Simulation summary

When Sc6InGa5 in Immm, No. 71 is calculated with DFT (r2SCAN), the elastic constant (C44) is 69.4 GPa, the elastic constant (C55) is 9.9 GPa and the elastic constant (C66) is 69.2 GPa.
When BaMnS2 in Cmcm, No. 63 is calculated with r2SCAN+rVV10, the bulk modulus is 52 GPa.
When La2MgNi4Sb3 in P-4m2 is calculated with DFT (r2SCAN), the mean Bader charge (La) is 1.50 e, the mean Bader charge (Mg) is 1.46 e, the mean Bader charge (Ni) is -0.67 e and the mean Bader charge (Sb) is -0.60 e.
We ran DFT (r2SCAN) on Tl3(HSeO4)(SeO4) in Cm, No. 8 and found that its field gradient Vzz (H) is 1.88 ×10²¹ V/m², its field gradient's asymmetry (H) is 0.27, its quadrupole coupling size (H) is 0.130 MHz and its highest NQR line (H) is 0.106 MHz.
When Nb4FeCo in I422, No. 97 is calculated with DFT (r2SCAN), the electrons per atom (filled shells, Nb 4d) is 4.3, the band centre from the Fermi level (filled shells, Nb 4d) is -2.07 eV, the electrons per atom (filled shells, Fe 3d) is 6.7, the band centre from the Fermi level (filled shells, Fe 3d) is -2.56 eV, the electrons per atom (filled shells, Co 3d) is 7.8 and the band centre from the Fermi level (filled shells, Co 3d) is -2.40 eV.
We ran DFT (r2SCAN) on YSc4Ag5 in P4/mmm, No. 123 and found that its shear modulus is 33.6 GPa, its Young's modulus is 89.1 GPa, its Poisson ratio is 0.33, its density is 6.49 g/cm³, its hydrostatic bulk modulus is 85.1 GPa and its universal anisotropy index is 0.46.
When Na2Sc2TeS6 in C2/m, No. 12 is calculated with DFT (r2SCAN), the volume is 22.6 Å³/atom.
When Ba3Pu2O7 in I4/mmm, No. 139 is calculated with DFT (r2SCAN), the volume is 17.9 Å³/atom.
We ran DFT (r2SCAN) on Sc5Ir4Ag in P4/mmm and found that its elastic constant (C11) is 255 GPa, its elastic constant (C12) is 97.4 GPa, its elastic constant (C13) is 101 GPa, its elastic constant (C33) is 207 GPa, its elastic constant (C44) is 74.3 GPa and its elastic constant (C66) is 66.7 GPa.
We ran DFT (r2SCAN) on Sc6Co7Al16 in Fm-3m and found that its unscreened plasma energy of free electrons is 2.12 eV, its lowest plasmon is 16.82 eV, its sunlight absorbed by an opaque piece is 47 %, its daylight through a 10 nm film is 26 % and its mean interband ε2 from 800 to 2500 nm is 40.
We ran DFT (r2SCAN) on LiAgTe in F-43m, No. 216 and found that its electron density of states mass is 0.088 m_e, its effective density of conduction states at 300 K is 6.5e+17 per cm³, its distance to the next conduction band is 3.47 eV, its hole mass is 0.42 m_e, its hole density of states mass is 1.3 m_e and its effective density of valence states at 300 K is 3.8e+19 per cm³.
We ran r2SCAN+rVV10 shifted to the HSE06 gap on C6H16I4N2Pb in P21/c and found that its refractive index at long wavelengths is 1.97, its electronic permittivity is 3.89, its refractive index at 589 nm is 2.09, its birefringence at long wavelengths is 0.071, its birefringence at 589 nm is 0.122 and its Abbe number is 9.0.